Task: estimate the r2SCAN result for In<sub>4</sub>Y<sub>3</sub>La<sub>4</sub> (#71).
Answer: lightness in the CIE L*a*b* color space 80, CIELAB a* 0.00, color parameter b* 2 and CIELAB chroma 2

Task: estimate the r2SCAN result for Nb<sub>4</sub>C<sub>2</sub>SbS (#187).
Answer: lightness in the CIE L*a*b* color space 81, CIELAB a* 1, color parameter b* 10 and CIELAB chroma 10

Q: What does r2SCAN give for MnFeZn2 (I4/mmm)?
A: The lightness in the CIE L*a*b* color space is 77, the CIELAB a* is 1, the color parameter b* is 4 and the CIELAB chroma is 4.

Task: estimate the r2SCAN result for CrNdAsO (#129).
Answer: lightness in the CIE L*a*b* color space 57, CIELAB a* 4, color parameter b* -5 and CIELAB chroma 7